(110) TaIrZn$_2$ surface [F$\bar{4}$3m], 8.7-Å-thick slab / hybrid DFT (HSE06) / E$_{vac}$ − E$_F$: 4.55 eV